Formula	Space group	System	Functional	Remark	Result
CoPt8	I4/mmm	at 5 GPa	r²SCAN	-	spin polarization ratio near the Fermi energy -17.49 %; largest on-site spin moment 2.325 μ_B
Sn4SSe2Te	R3m	-	PET-MAD-S 1.6 (machine-learned potential)	without LO-TO splitting	top zone-centre optical mode 204 cm⁻¹
MgZn4SSe4	I-4m2	+1% uniaxial strain along [001]	SevenNet-l3i5 (machine-learned potential)	-	E(ε) − E(0) 0.295 meV/atom; axial stress under uniaxial loading (tensile positive) 0.407 GPa
RbMgRhH6	F-43m	-	PBEsol	-	enthalpy of formation -0.20 eV per atom
Mo2S2SeTe	P3m1	-	rVV10	-	density 6.089 g cm⁻³; average nearest-neighbor distance ⟨d_NN⟩ 2.528 Å; a 3.351 Å; lattice constant c 12.98 Å; ⟨d⟩ from the Mo site to its 6 NNs 2.573 Å
BeZnSe2	R3m	+1% uniaxial strain along [0001]	PBEsol	-	E(ε) − E(0) 0.659 meV/atom; axial stress under uniaxial loading (tensile positive) 1.266 GPa
Zr2PdSi2	Immm	-	PET-OMat-S (machine-learned potential)	without LO-TO splitting	top zone-centre optical mode 414 cm⁻¹
WRu2Ge	P4/mmm	-	HSE06	without LO-TO splitting	top zone-centre optical mode 239 cm⁻¹
In3GaPAs3	R3m	-	PBEsol	-	wavenumber of the lowest-lying optical phonon at the Brillouin zone centre (negative if imaginary) 36.04 cm⁻¹
Si2Ge3C	Imm2	-	GFN1-xTB (tight binding)	-	wavenumber of the lowest-lying optical phonon at the Brillouin zone centre (negative if imaginary) 73.63 cm⁻¹
InGaSbP	Cm	-	r²SCAN	-	calculated E_g 0.17 eV
NbCd3	Pm-3m	on the lattice of NbIr3	PBEsol	-	calculated E_g 0.00 eV